Calculated properties

LuGe2 (space group Cmcm) was studied in DFT (r2SCAN), where its transport spin polarisation P_t (negative for minority spin) equals 0.00 %, its ω_p,min over all directions equals 3.91 eV, its intraband plasma frequency maximised over crystal directions equals 6.92 eV, its bulk resistivity times mean free path, ρ_0λ equals 13.3 10⁻¹⁶ Ω m², its resistivity times electron mean free path along the axis where the product is smallest equals 9.6 10⁻¹⁶ Ω m² and its ρ_0λ along the worst transport axis equals 23.6 10⁻¹⁶ Ω m². Within DFT (r2SCAN), yttrium disulfide (space group P21/c) is found to have a total magnetic moment per atom of 0.00 μB per atom. BaSrZn (space group P4/nmm) was studied in r2SCAN+rVV10, where its crystal density equals 4.08 g/cc, its decomposition energy ΔE_d (compound minus competing phases) equals 8 meV per atom, its cohesion energy equals 2.08 eV per atom and its density of states at the Fermi level equals 0.91 per eV per atom. Within hybrid DFT (HSE06), TbHBr2 (space group P63/mmc) (remark: 4f levels left out) is found to have a theoretical smallest direct band-gap energy E_g,dir of 4.78 eV.